First-principles data

crystal; space group; system; method; remark; result
trigonal MoSn3Se4Te4; P3m1, trigonal; -; revPBE; -; density of states N(E) averaged over approximately EF ± 0.4 eV 0.485 states/eV per atom
hexagonal K4GeCS6; P-62m, hexagonal; -; PBE; -; cell volume per atom 29.3 Å³ per atom
monoclinic Pb2TeSeO6; Pm, monoclinic; -1% [010] uniaxial strain; PBEsol; -; calculated direct band gap 2.570 eV
hexagonal Pd7Gd2Si3; P6/mmm, hexagonal; -; PBE+U; -; total magnetic moment per atom 1.22 μB per atom
orthorhombic TaCu3As2I2; Cmm2, orthorhombic; (010)-plane biaxial strain: +0.75%; PBEsol; -; "lattice parameter a 8.131 Å; lattice parameter b 8.111 Å; unit-cell edge length c 5.843 Å; crystal density 6.681 g cm⁻³; mean NN distance 2.455 Å; shortest Cu–neighbor distance in the first coordination shell 2.383 Å"
monoclinic HgCd4Mg3Te8; Pm, monoclinic; -; PW91; -; calculated energy band gap 0.97 eV
YSn3; Fm-3m; -; rev-vdW-DF2; -; cell volume per atom 28.8 Å³ per atom
orthorhombic GaNi2As; Pmn21, orthorhombic; +2% uniaxial deformation along [010], cell otherwise fixed; LDA; -; density of states N(E) averaged over approximately EF ± 0.2 eV 0.405 states/eV per atom
trigonal SnVZr2Se8; P-3m1, trigonal; -; LDA; doubtful: it includes the strain energy of another functional's geometry; E_form -0.87 eV atom⁻¹
rhombohedral BiInAu4; R3, rhombohedral; +1.5% [0001] uniaxial strain; PBEsol; -; "strain energy 0.759 meV atom⁻¹; tension-positive uniaxial stress 0.741 GPa"
rhombohedral FeHfNO; R3m, rhombohedral; -; rSCAN; -; total magnetic moment per atom 0.75 μB per atom
GeSiO4; P21; +3% biaxial strain in the (001) plane, other dimensions held; LDA; -; calculated energy band gap 4.12 eV
rhombohedral SnCd5; R32, rhombohedral; (0001) biaxial strain, ε∥ = +2%, ε⊥ = 0; PBEsol; doubtful; strain energy 0.737 meV atom⁻¹
orthorhombic Cr2Ca2O5; Pbam, orthorhombic; (001)-plane biaxial strain: -2%; PBEsol; not the ground state; cell volume per atom 11.1 Å³ per atom
rhombohedral SnCoO3; R-3, rhombohedral; -; r2SCAN; -; total magnetic moment per atom 0.00 μB per atom
monoclinic Sn2ZrHfO8; Pm, monoclinic; -; PBE; -; electron band mass 0.61 m0
trigonal Al4Se3S; P3m1, trigonal; at the lattice parameters of Ga4Se3S; HSE06@PBE; -; calculated direct band gap 2.660 eV
GeS; -; isolated sheet; r2SCAN; -; min. optical phonon freq. at Γ (imag. as negative) 99.45 1/cm
VSn2S6; -; sheet, +1% biaxial strain in its plane; SevenNet-l3i5 (machine-learned potential); -; "strain energy 1.820 meV atom⁻¹; mean in-plane stress (σxx + σyy)/2 (negative in compression) 0.758 N/m"
hexagonal Co3Ca4F14; P-62m, hexagonal; -; PBE+U; -; E_form -3.34 eV atom⁻¹
orthorhombic VTi2HfSi4; Pmm2, orthorhombic; at p = 8 GPa; r2SCAN; -; density of states N(E) averaged over approximately EF ± 0.2 eV 0.463 states/eV per atom
GeSiN2O; Cm; -1% uniaxial strain along [100]; PBE; -; "longest N–X distance (X = first-shell neighbor) 1.851 Å; avg. transverse strain εT 0.166 %"
orthorhombic VWO4; Pmma, orthorhombic; nonmagnetic calculation; PBE; -; cell volume per atom 16.9 Å³ per atom
orthorhombic VZrSi2; Cmmm, orthorhombic; -; PET-OMat-S (machine-learned potential); -; cell volume per atom 15.6 Å³ per atom